Calculated properties

r²SCAN+rVV10 gives Fr2LiTlBr6 (Fm-3m) an E$_{f}$ of -1.43 eV/atom. r2SCAN predicts that Al$_{3}$SrZn (I4mm, tetragonal) has an E$_{f}$ of -0.32 eV/atom. r²SCAN+rVV10 gives Fr3KPo2 (P-4m2) an E$_{f}$ of -1.01 eV/atom. r2SCAN predicts that CaO$_{6}$PbTe (P312, trigonal) has an E$_{f}$ of -1.63 eV/atom. r2SCAN gives Al$_{3}$Au$_{4}$CuLa$_{2}$ (P$\bar{4}$m2, tetragonal) an E$_{f}$ of -0.72 eV/atom. r2SCAN gives GaPu3S6 (Cmc21) an E$_{f}$ of -1.84 eV/atom. r2SCAN predicts that Ag$_{4}$Ba$_{3}$In$_{4}$ (Immm, orthorhombic) has an E$_{f}$ of -0.38 eV/atom. r2SCAN gives Pd$_{5}$Sc$_{4}$Sr (P4/mmm, tetragonal) an E$_{f}$ of -0.84 eV/atom. r2SCAN gives AgMg$_{2}$O$_{6}$Pu (R3, rhombohedral) an E$_{f}$ of -2.22 eV/atom. r²SCAN+U predicts that K2PuTa2O7 (I4/mmm) has an E$_{f}$ of -3.01 eV/atom. r2SCAN predicts that O$_{5}$PbPu (C2/c, monoclinic) has an E$_{f}$ of -1.72 eV/atom. r²SCAN+U+rVV10 predicts that Na2Ag2MnCl6 (C2/m) has an E$_{f}$ of -1.41 eV/atom.